Calculated properties

formula, symmetry, case, method, result
PbPdTl, "P4/mbm, #127", no spin, r2SCAN+rVV10, incompressibility 77 GPa
Ta4GeB4C, R3m, -, DFT-r2SCAN, average volume per atom 11.0 Å^3/atom